Computed values

Nb₃Sb₂Te₅ [I4̄3m] was studied in r2SCAN shifted to the HSE06 gap, where its refractive index in the long-wavelength limit equals 4.42, its electronic dielectric constant equals 19.5, its refractive index at a wavelength of 589 nm equals 5.85, its E_onset (direct absorption, α = 1/μm) equals 1.50 eV, its calculated energy difference ΔE (absorption onset minus band gap) equals 0.25 eV and its E_onset (direct absorption, α = 10/μm) equals 1.66 eV. C₁₀H₂₁ClCuN₃Si [P1̄] was studied in r2SCAN+rVV10 shifted to the HSE06 gap, where its refractive index in the long-wavelength limit equals 1.67, its electronic dielectric constant equals 2.79, its refractive index at a wavelength of 589 nm equals 1.69, its long-wavelength birefringence equals 0.092, its optical anisotropy Δn (589 nm) equals 0.101 and its Abbe number V_d equals 43. Within r2SCAN shifted to the HSE06 gap, YWN₃ [C2/c] is found to have a refractive index in the long-wavelength limit of 2.53, an electronic dielectric constant of 6.41, a refractive index at a wavelength of 589 nm of 2.68, a long-wavelength birefringence of 0.104, an optical anisotropy Δn (589 nm) of 0.114 and an Abbe number V_d of 13. Rb2CrU3O12 [R-3m] was studied in r2SCAN+U shifted to the HSE06 gap, where its refractive index in the long-wavelength limit equals 2.13, its electronic dielectric constant equals 4.54, its refractive index at a wavelength of 589 nm equals 2.45, its long-wavelength birefringence equals 0.046, its optical anisotropy Δn (589 nm) equals 0.037 and its E_onset (direct absorption, α = 1/μm) equals 2.17 eV. Within r2SCAN+rVV10 shifted to the HSE06 gap, Bi₄GeS₇ [Cm] is found to have a refractive index in the long-wavelength limit of 3.71, an electronic dielectric constant of 13.8, a refractive index at a wavelength of 589 nm of 4.66, a long-wavelength birefringence of 0.507, an optical anisotropy Δn (589 nm) of 1.011 and an E_onset (direct absorption, α = 1/μm) of 1.60 eV. Within r2SCAN+rVV10 shifted to the HSE06 gap, In₃AsSe₆ [P1̄] is found to have a refractive index in the long-wavelength limit of 2.98, an electronic dielectric constant of 8.85, a refractive index at a wavelength of 589 nm of 3.73, a long-wavelength birefringence of 0.201, an optical anisotropy Δn (589 nm) of 0.644 and an E_onset (direct absorption, α = 1/μm) of 2.00 eV. bismuth magnesium titanate [P4mm] was studied in r2SCAN shifted to the HSE06 gap with spin–orbit coupling, where its refractive index in the long-wavelength limit equals 2.41, its electronic dielectric constant equals 5.80, its refractive index at a wavelength of 589 nm equals 2.56, its long-wavelength birefringence equals 0.205, its optical anisotropy Δn (589 nm) equals 0.283 and its E_onset (direct absorption, α = 1/μm) equals 2.96 eV. Within r2SCAN+U shifted to the HSE06 gap, CrMoO₄ [Cmmm] is found to have a refractive index in the long-wavelength limit of 2.60, an electronic dielectric constant of 6.77, a refractive index at a wavelength of 589 nm of 2.83, a long-wavelength birefringence of 0.378, an optical anisotropy Δn (589 nm) of 0.560 and an E_onset (direct absorption, α = 1/μm) of 1.61 eV. K2CuCr2O8·2H2O [P-1] was studied in r2SCAN shifted to the HSE06 gap, where its refractive index in the long-wavelength limit equals 1.84, its electronic dielectric constant equals 3.39, its refractive index at a wavelength of 589 nm equals 1.89, its long-wavelength birefringence equals 0.050, its optical anisotropy Δn (589 nm) equals 0.062 and its Abbe number V_d equals 26. Within r2SCAN+rVV10 shifted to the HSE06 gap, Na2Sr3PaS6 [C2/m] is found to have a refractive index in the long-wavelength limit of 2.09, an electronic dielectric constant of 4.35, a refractive index at a wavelength of 589 nm of 2.18, a long-wavelength birefringence of 0.031, an optical anisotropy Δn (589 nm) of 0.055 and an E_onset (direct absorption, α = 1/μm) of 2.33 eV. Within r2SCAN+rVV10 shifted to the HSE06 gap, Cs₃K(TeO₃)₂ [P3̄m1] is found to have a refractive index in the long-wavelength limit of 1.75, an electronic dielectric constant of 3.06, a refractive index at a wavelength of 589 nm of 1.78, a long-wavelength birefringence of 0.071, an optical anisotropy Δn (589 nm) of 0.081 and an Abbe number V_d of 30. Within r2SCAN shifted to the HSE06 gap, calcium metasilicate-walstromite is found to have a refractive index in the long-wavelength limit of 1.65, an electronic dielectric constant of 2.73, a refractive index at a wavelength of 589 nm of 1.67, a long-wavelength birefringence of 0.007, an optical anisotropy Δn (589 nm) of 0.007 and an Abbe number V_d of 69. In experiments on CaSiO3 (P-1), the refractive index is 1.61 (wollastonite, at 589 nm, anisotropic crystal) and the size of the birefringence is 0.014 (wollastonite, at 589 nm, gamma minus alpha). Within r2SCAN+rVV10 shifted to the HSE06 gap, Zn2P2S6 [R-3] is found to have a refractive index in the long-wavelength limit of 2.51, an electronic dielectric constant of 6.28, a refractive index at a wavelength of 589 nm of 2.63, a long-wavelength birefringence of 0.339, an optical anisotropy Δn (589 nm) of 0.402 and an Abbe number V_d of 17. Within r2SCAN shifted to the HSE06 gap, BaCuAsS₃ [Pbam] is found to have a refractive index in the long-wavelength limit of 2.42, an electronic dielectric constant of 5.87, a refractive index at a wavelength of 589 nm of 2.61, a long-wavelength birefringence of 0.062, an optical anisotropy Δn (589 nm) of 0.070 and an E_onset (direct absorption, α = 1/μm) of 2.53 eV. RbK₂AlSb₂ [Ibam] was studied in r2SCAN+rVV10 shifted to the HSE06 gap, where its refractive index in the long-wavelength limit equals 2.62, its electronic dielectric constant equals 6.87, its refractive index at a wavelength of 589 nm equals 3.20, its long-wavelength birefringence equals 0.153, its optical anisotropy Δn (589 nm) equals 0.275 and its E_onset (direct absorption, α = 1/μm) equals 1.63 eV. Sr₃(BO₃)As [P6₃/mmc] was studied in r2SCAN shifted to the HSE06 gap, where its refractive index in the long-wavelength limit equals 2.17, its electronic dielectric constant equals 4.70, its refractive index at a wavelength of 589 nm equals 2.34, its long-wavelength birefringence equals 0.069, its optical anisotropy Δn (589 nm) equals 0.124 and its Abbe number V_d equals 7.6. Within r2SCAN+U+rVV10 shifted to the HSE06 gap, molybdenum(II) chloride [Cmce] is found to have a refractive index in the long-wavelength limit of 2.39, an electronic dielectric constant of 5.73, a refractive index at a wavelength of 589 nm of 2.56, a long-wavelength birefringence of 0.058, an optical anisotropy Δn (589 nm) of 0.078 and an Abbe number V_d of 11. Sr₂CdBiSb [Cmc2₁] was studied in r2SCAN+rVV10 shifted to the HSE06 gap, where its refractive index in the long-wavelength limit equals 3.38, its electronic dielectric constant equals 11.4, its refractive index at a wavelength of 589 nm equals 4.15, its long-wavelength birefringence equals 0.145, its optical anisotropy Δn (589 nm) equals 0.454 and its E_onset (direct absorption, α = 1/μm) equals 0.84 eV. C₁₂H₃₄Cl₂N₂O₂ [P1̄] was studied in r2SCAN+rVV10 shifted to the HSE06 gap, where its refractive index in the long-wavelength limit equals 1.57, its electronic dielectric constant equals 2.47, its refractive index at a wavelength of 589 nm equals 1.59, its long-wavelength birefringence equals 0.015, its optical anisotropy Δn (589 nm) equals 0.015 and its Abbe number V_d equals 63. Within r2SCAN+U+rVV10 shifted to the HSE06 gap, Na3Tl3CoBr8 [R-3m] is found to have a refractive index in the long-wavelength limit of 1.91, an electronic dielectric constant of 3.66, a refractive index at a wavelength of 589 nm of 1.97, a long-wavelength birefringence of 0.097, an optical anisotropy Δn (589 nm) of 0.113 and an Abbe number V_d of 22. Within r2SCAN shifted to the HSE06 gap, LiAgInF₅ [C2/c] is found to have a refractive index in the long-wavelength limit of 1.49, an electronic dielectric constant of 2.23, a refractive index at a wavelength of 589 nm of 1.51, a long-wavelength birefringence of 0.011, an optical anisotropy Δn (589 nm) of 0.012 and an Abbe number V_d of 65. K2SCl6 [Fm-3m] was studied in r2SCAN+rVV10 shifted to the HSE06 gap, where its refractive index in the long-wavelength limit equals 2.19, its electronic dielectric constant equals 4.79, its refractive index at a wavelength of 589 nm equals 2.39, its Abbe number V_d equals 6.3, its E_onset (direct absorption, α = 1/μm) equals 2.94 eV and its calculated energy difference ΔE (absorption onset minus band gap) equals 0.32 eV. Within r2SCAN shifted to the HSE06 gap, CsK₂Ho(PO₄)₂ [P3̄m1] is found to have a refractive index in the long-wavelength limit of 1.63, an electronic dielectric constant of 2.66, a refractive index at a wavelength of 589 nm of 1.65, a long-wavelength birefringence of 0.001, an optical anisotropy Δn (589 nm) of 0.001 and an Abbe number V_d of 68. Ra₂MgB₆O₁₂ [R3̄] was studied in r2SCAN shifted to the HSE06 gap, where its refractive index in the long-wavelength limit equals 1.67, its electronic dielectric constant equals 2.80, its refractive index at a wavelength of 589 nm equals 1.69, its long-wavelength birefringence equals 0.078, its optical anisotropy Δn (589 nm) equals 0.081 and its Abbe number V_d equals 72.